Simulation summary

| Compound | Space group | Case | Method | Average V–O nearest-neighbor distance [angstrom] | Average Rh–O nearest-neighbor distance [angstrom] |
|---|---|---|---|---|---|
| VRhO₃ | R3̄c | random alloy | r2SCAN+U | 2.03 | 2.05 |